Calculated properties

Mg2SnSe4 in Fd-3m, cubic, Ag interstitial by r2SCAN+rVV10 → net cell magnetic moment change ΔM for one added Ag atom 0.00 μB